Crystal & Case & Functional & Remark & Result \\
\hline
bilayer of GaSe-type GaInS2 (S-Ga-In-S from the bottom) on SnS2 in AbC AbbA stacking & sites lettered from the bottom, anions in capitals, strained to a common lattice & HSE06-D3(BJ) on r²SCAN+rVV10 geometries & not checked against measurements & electrostatic potential offset between vacuum plateaus (top minus bottom) -437.3 mV \\
HfSSe (Se-Hf-S upward) on ZrS₂, AbC CaB stacked heterobilayer & sites lettered from the bottom, anions in capitals, strained to a common lattice & optB86b-vdW & not checked against measurements & electrostatic potential offset between vacuum plateaus (top minus bottom) 85.4 mV \\
bilayer of GaSe-type GaInS2 (S-Ga-In-S from the bottom) on PtSe2 in AbC BaaB stacking & sites lettered from the bottom, anions in capitals, strained to a common lattice & optB86b-vdW & not checked against measurements & electrostatic potential offset between vacuum plateaus (top minus bottom) -322.0 mV; interlayer shear mode frequency in the rigid-layer approximation 15.9 cm⁻¹; interlayer breathing mode of rigid layers 26.6 cm⁻¹ \\
bilayer of PtSSe (S-Pt-Se from the bottom) in AbC AcB stacking & sites lettered from the bottom, anions in capitals & r²SCAN+rVV10 & not checked against measurements & electrostatic potential offset between vacuum plateaus (top minus bottom) 1339.5 mV; Δn_e transferred from the lower to the upper layer 3.62 ×10¹² cm⁻² \\
bilayer of GaSe-type Ga2SeTe (Te-Ga-Ga-Se from the bottom) on SnSe2 midway between AbC AbbA and AbC BccB stacking & sites lettered from the bottom, anions in capitals, strained to a common lattice & rev-vdW-DF2 & not checked against measurements; rough, as the gap is nearly or fully closed & electrostatic potential offset between vacuum plateaus (top minus bottom) 114.8 mV \\
HfSSe (Se-Hf-S upward) on HfS₂, AbC AcB stacked heterobilayer & sites lettered from the bottom, anions in capitals, strained to a common lattice & rev-vdW-DF2 & not checked against measurements & electrostatic potential offset between vacuum plateaus (top minus bottom) 59.7 mV; interlayer shear mode frequency in the rigid-layer approximation 13.3 cm⁻¹; interlayer breathing mode of rigid layers 30.5 cm⁻¹ \\
SnSSe (S-Sn-Se from the bottom) on ZrSe₂ bilayer in AbC CbA stacking & sites lettered from the bottom, anions in capitals, strained to a common lattice & HSE06-D3(BJ) on r²SCAN+rVV10 geometries & not checked against measurements & electrostatic potential offset between vacuum plateaus (top minus bottom) 388.5 mV \\
180°-twisted MgCl₂ bilayer with AbC AcB stacking & sites lettered from the bottom, anions in capitals & HSE06-D3(BJ) on r²SCAN+rVV10 geometries & not checked against measurements & electrostatic potential offset between vacuum plateaus (top minus bottom) -9.5 mV \\
bilayer of SnSSe (S-Sn-Se from the bottom) in AbC CaB stacking & sites lettered from the bottom, anions in capitals & rev-vdW-DF2 & not checked against measurements & electrostatic potential offset between vacuum plateaus (top minus bottom) 649.1 mV \\
antiparallel bilayer of H-WTe2 on PtS2 midway between AbC AcA and AbC BaB stacking & sites lettered from the bottom, anions in capitals, strained to a common lattice & HSE06-D3(BJ) on r²SCAN+rVV10 geometries & not checked against measurements & electrostatic potential offset between vacuum plateaus (top minus bottom) 190.5 mV \\
bilayer of GaSe-type Ga2SeTe (Se-Ga-Ga-Te from the bottom) in AbbA AbbA stacking & sites lettered from the bottom, anions in capitals & rev-vdW-DF2 & not checked against measurements & electrostatic potential offset between vacuum plateaus (top minus bottom) 716.0 mV \\
bilayer of PtSSe (Se-Pt-S from the bottom) on H-MoTe2 in AbA BcA stacking & sites lettered from the bottom, anions in capitals, strained to a common lattice & rev-vdW-DF2 & not checked against measurements & electrostatic potential offset between vacuum plateaus (top minus bottom) -961.4 mV; interlayer shear mode frequency in the rigid-layer approximation 17.3 cm⁻¹; interlayer breathing mode of rigid layers 25.0 cm⁻¹ \\
SnS₂-supported HfSSe layer (Se-Hf-S bottom to top) in the registry halfway between AbC AcB and AbC BaC & sites lettered from the bottom, anions in capitals, strained to a common lattice & rev-vdW-DF2 & not checked against measurements & electrostatic potential offset between vacuum plateaus (top minus bottom) 51.1 mV \\
ZrSSe (S-Zr-Se upward) on HfSe₂, AbC BaC stacked heterobilayer & sites lettered from the bottom, anions in capitals, strained to a common lattice & optB86b-vdW & not checked against measurements & electrostatic potential offset between vacuum plateaus (top minus bottom) -100.1 mV; interlayer shear mode frequency in the rigid-layer approximation 13.3 cm⁻¹; interlayer breathing mode of rigid layers 31.4 cm⁻¹ \\